Calculated properties

Mg₂Cd₂TeS₃ (space group Cm, monoclinic)
functional: r2SCAN+D3(BJ)
average ε∞: 5.017
n∞ (orientational average): 2.240

Zr3TaV4Ge4 (space group I4mm)
functional: PET-MAD-S 1.6 (machine-learned potential)
remark: without LO-TO splitting
highest optical phonon frequency at Γ: 305 cm-1

CsK₂Br₃ (space group P3̄m1, trigonal)
functional: PBEsol
θD from elastic constants: 145.6 K

NaCl-type barium selenide
functional: PBEsol
orientation-averaged phonon thermal conductivity at 300 K: 8.153 W/m·K
isotropic average of the lattice thermal conductivity tensor at 300 K in the absence of isotopic disorder: 8.363 W/m·K